First-principles data

Within rVV10, monoclinic FeNb2STe5 (Cm, no. 8) (remark: doubtful: the cell and its end members may not have kept one structure) is found to have an enthalpy of mixing ΔH_mix from the C2/m end members FeNb2S6 and FeNb2Te6 of 25.46 meV/atom.